Simulation summary

crystal, system, method, remark, e²qQ/h of ⁴⁷Ti [MHz]
antiferrodistortive TiSrO3, "Ag-for-Ti substitution (Ag_Ti), charge -2, spin 1/2, about Ci symmetry, nucleus: Ti with 6 O at 1.80 to 2.02 Å, 3.89 Å from the atom with the most spin, mean of 2 alike", DD-PBE0 on HSE06 geometries, not checked against measurements; some of the distortion may be the host's own, -31.0